Calculated properties

Compound, Symmetry, System, Theory, Remark, Result
amorphous La2O3 network, -, "reaction La-O + H2 → La-H + H-O of one molecule with one La-O bond, attack at the La of one LaO7 unit, 2.41 Å bond taken as typical, leaving O shared by 3 La at 104° and 122° to this bond", transition-state theory on r²SCAN+rVV10, not checked against measurements; a learned potential made the glass; other bonds change too; may be several orders of magnitude too high; the search is unsure in glasses with a metal; the attacked bond doesn't fully break; the product is barely a minimum; no tunnelling or back reaction, "log10 rate coefficient (s⁻¹, molecule already at the bond, 25 °C) 6.6"
AlN (aluminium nitride), -, "Zn(Al)–Zn(Al) complex, charge +1, spin 3/2, about Cs symmetry, nucleus: Al with 4 N at 1.86 to 1.89 Å, 1.89 Å from the atom with the most spin", r²SCAN on HSE06 geometries, -, ²⁷Al C_Q -4.38 MHz; local spin population from Voronoi analysis -0.004 electrons
"α-quartz SiO2(0001) with 9.7 F per nm², after adsorbing 5.6 HF per nm²", -, 1.44 nm² cell, r²SCAN+rVV10, "a rebuilt layer, which a real surface needn't reach", Q_Bader (mean) of added H bound to 1 F 0.74 e; average H–F bond length of added H bonded to 1 F 0.988 Å
the reaction Al(C2H5)2* → Al(C2H5)* + C2H5* on Al/Cu-terminated θ-CuAl2(101), -, -, RPBE//rev-vdW-DF2, -, E_a from the adsorbed reactant 0.55 eV
reaction N2H4* → 2 NH2* on Ru(0001) precovered with 1.3 hfac per nm², -, "1.59 nm² cell, hfac: hexafluoroacetylacetonate", r²SCAN+rVV10//rev-vdW-DF2, the same calculation in rev-vdW-DF2 missed its lab check on clean surfaces' barriers; any barrier to entering the layer is left out, energy of the activated complex relative to the reactant in the gas phase -1.94 eV
monoclinic ZrO2, P21/c, "Nb on Zr's site next to Sc on Zr's site, in its lowest form at each charge", r²SCAN, the supercell may bias an open shell's anisotropy; not checked against measurements, "minimum eigenvalue of the elastic dipole tensor P(q = -1), electron chemical potential at the VBM (positive for a defect that expands the host) -5.9 eV; middle principal elastic dipole moment at charge -1, Fermi level at VBM (sign convention: positive expands the crystal) -3.3 eV; largest principal elastic dipole component, q = -1, Fermi level referenced to and set at the VBM (positive sign for lattice dilation) 0.8 eV"
Ti(CH3)Cl3 adsorbed on the Si/Ti-terminated Ti5Si3(0001) surface, -, -, rev-vdW-DF2, "the program warned about an electronic state; some starts fell apart, so it may be short-lived", shortest Ti(adsorbate)–Ti(surface) bond length 2.96 Å; nearest surface Si distance from adsorbate Ti 2.98 Å; nearest surface Ti distance from adsorbate Cl 2.37 Å; r(Ti–C) within the adsorbate 2.17 Å; r(C–H) within the adsorbate 1.10 Å; r(Ti–Cl) within the adsorbate 2.46 Å
"reaction of adsorbed Co(N,N'-dimethylacetamidinate) with adsorbed O to give an adsorbed Co adatom and adsorbed CH3NC(CH3)(O)NCH3 on Co(0001)", -, "Me-amd: N,N'-dimethylacetamidinate", rev-vdW-DF2, -, "Co–N distance in the transition state, breaking bond 3.72 Å; C-O separation at the saddle point for the nascent bond 1.66 Å; TS imaginary mode frequency with a frozen slab (absolute value) 307 cm-1; net charge on the adsorbate at the saddle point (Bader partitioning) -1.36 e; zero-point energy correction to the forward activation energy -0.06 eV"
clean Al(110) surface after addition of 8.9 F/nm², -, "recoil ejection of F from the surface, 8.492 eV primary knock-on atom F in the topmost position, 1 F–Al bond to the slab, directed along the normal toward vacuum, 0.90 nm² cell, 0 K, one simulation", r²SCAN molecular dynamics, -, instantaneous restoring force experienced by F at time 6.02 fs 4.42 eV/Å; instantaneous restoring force experienced by F at time 13.06 fs 3.83 eV/Å; instantaneous restoring force experienced by F at time 20.13 fs 3.01 eV/Å; instantaneous restoring force experienced by F at time 30.59 fs 1.58 eV/Å; instantaneous restoring force experienced by F at time 43.24 fs 0.75 eV/Å; instantaneous restoring force experienced by F at time 57.59 fs 0.26 eV/Å
Pd-atom interstitial in amorphous SiCN:H film material with hydrogen concentration of 39 at.%, -, "for q = +2, averaged over cells with only the lowest-energy site of each counted", r²SCAN, this method missed its lab check; the glass is a bond-switching model, distance between Pd and the closest atom 1.70 Å
cubic RuAl (ruthenium monoaluminide), #221, "random substitution of ruthenium by magnesium, 11.8 defects per 100 lattice sites, i.e. 24% of the Ru sublattice, static lattice, directionally averaged", LDA + Kubo-Greenwood on PBEsol geometries, -, residual resistivity ρ_0 112 μΩ-cm; residual electrical resistivity normalized by defect concentration 9.5 μΩ cm per % of sites
MgO (magnesium monoxide), -, "Se(O) center, electrically neutral", HSE06 (partly with r²SCAN force constants) + T-matrix, not checked against measurements, "lowest frequency of resonant phonon scattering, identified from phase shifts, sharp or broad 5.1 THz"
amorphous form of Ga2O3, -, "Ga atom (with a share of the trapped electrons; neighbours O at 1.88, 2.01, 2.04 and 2.34 Å; nearest metal Ga at 2.64 Å; 1.67 Å from the defect) at an O vacancy (charge 0; the missing O was bonded to 3 Ga; nearest metals Ga at 1.7 Å, Ga at 1.7 Å, Ga at 2.1 Å, Ga at 3.1 Å and Ga at 3.2 Å)", r²SCAN, a learned potential made the glass, n_s(defect) − n_s(no defect) within the same atom's sphere 0.17
the reaction Sc(N(CH3)2)3* → Sc(N(CH3)2)2* + N(CH3)2* on Al/Sc-terminated Al3Sc(111) precovered with 3.4 CH3CH(CH2)CH3 per nm², -, 2.03 nm² cell, r²SCAN+rVV10//rev-vdW-DF2, the same calculation in rev-vdW-DF2 missed its lab check on clean surfaces' barriers; the saddle has no imaginary mode on a rigid slab, E_a from the adsorbed reactant 1.19 eV; energy of the activated complex relative to the reactant in the gas phase 0.32 eV
amorphous InGaZnO4 capped with amorphous Al2O3, -, In atom (bonded to 5 O at 2.11 to 2.41 Å and 1 Cl at 2.58 Å; bonded to the added Cl; 0.4 Å into the amorphous Al2O3 from the interface) at an O vacancy with added Cl (charge +1; 2.1 Å into the amorphous Al2O3 from the interface) in a stack, PBEsol ΔSCF on HSE06 geometries, atoms' shifts narrowly missed their lab check; one small model of the interface; includes a wider rearrangement of the stack, change in the same atom's In 3d binding energy on introducing the defect 0.64 eV; initial-state contribution to the In 3d core-level shift relative to the same atom without the defect 0.78 eV; final-state term of ΔE_B(In 3d) relative to the same atom in the defect-free model -0.14 eV
MoC, P-6m2, "Si migration by the vacancy mechanism, on C's site, paired with a vacancy of C", RPBE on r²SCAN geometries, not checked against measurements; activation energies built on it missed their lab check, migration barrier within the (001) plane 2.28 eV; upper limit on the migration energy for diffusion in all three dimensions 4.81 eV; energy of the highest solute–vacancy exchange transition state above the lowest-energy solute–vacancy pair 1.67 eV
the reaction CHC(O)CCHO* + O* → CC(O)CCHO* + OH* on Ir(100), -, -, r²SCAN+rVV10//rev-vdW-DF2, not checked against measurements, reaction energy for separately adsorbed reactants and products 0.20 eV
amorphous InGaZnO4, -, "reaction Ga-O + H2O → Ga-OH + H-O of one molecule with one Ga-O bond, at one 1.84 Å bond picked as typical, with the attacked Ga bonded to 4 O, and the leaving O to 2 Ga and 1 Zn at angles of 115° and 122° to the bond", rev-vdW-DF2 on r²SCAN+rVV10 geometries, "barely checked against measurements; a learned potential made the glass; other bonds change too; probably about 0.2 eV too low, to judge by coupled cluster on molecules; the search is unsure in glasses with a metal; the attacked bond doesn't fully break; a higher saddle may lie on the way", ΔE‡ (relative to the separated gas molecule and glass) 1.82 eV
amorphous In-Ga-Zn oxide (In:Ga:Zn = 3:2:1), -, "Ga atom (bonded to 4 O; 2.96 Å from the defect) at an O vacancy with one H 2.8 Å away (charge -1; as H on metal; the missing O was bonded to 4 In; the metals nearest to the vacant site are In at 1.7 Å, In at 2.0 Å, In at 2.2 Å, In at 2.4 Å and Ga at 3.4 Å)", r²SCAN, "not checked against measurements; a learned potential made the glass; it may ionize in a larger cell; metals trap two of the electrons, and in HSE06 such forms are almost never as stable as charge +1; without the cell's charged background, about 0.2 eV higher per unit of positive charge; with the core hole its sign may differ", "Ga 1s binding energy shift in the initial-state approximation, relative to the Ga mean in the pristine film -0.16 eV; initial-state Ga 1s core-level binding energy shift relative to the same atom in the defect-free structure -0.14 eV"
WC, P-6m2, "WC-type structure, in tension along [2-1-13], other stresses relaxed", r²SCAN, not checked against measurements; approximate; only a few wavevectors were tested, "ideal strength (true stress, limited by elastic instability) 57.3 GPa; critical engineering tensile strain ε_c for the first lattice instability 13.2 %"
first intermediate in the aqueous cleavage of the B-N bond of B(NH2)2-NHB(NH2)2 (a cluster model of boron nitride) by acid hydrolysis with H3O⁺, -, "3 further explicit waters, etchant at 1 mol/L, associative path; at this point: adduct", B3LYP-D4/C-PCM, -, distance between the central B and the leaving N 1.492 Å; new B–O bond length 1.583 Å; bond angle between the newly attached and departing groups 112 deg
antiparallel CdCl2/HfSe2 heterobilayer with AbC AcB stacking (CdCl2 on top), -, "stacking listed bottom to top, anions in uppercase, layers strained to a common in-plane lattice constant", HSE06-D3(BJ) on r²SCAN+rVV10 geometries, not checked against measurements, "out-of-plane potential difference (top minus bottom, in vacuum) 42.7 mV"
rhombohedral bismuth triselenide, -, Ag(Bi) center, HSE06 + a hydrogenic model with r²SCAN's band mass, "spin-orbit coupling matters here, and is left out; less sure for a partly filled d or f shell; this method missed its lab check", transition level ε(0/1-) measured from the VBM 0.00 eV; transition level ε(0/1-) measured down from the CBM 0.84 eV; transition level ε(1-/2-) measured from the VBM 0.00 eV; transition level ε(1-/2-) measured down from the CBM 0.84 eV
CH3C(CH)CH3 adsorbed on the Si-terminated Mo5Si3(110) surface, -, -, rev-vdW-DF2, this method missed its lab check, "formation energy (reference species: CH4(g), H2(g)) 2.64 eV"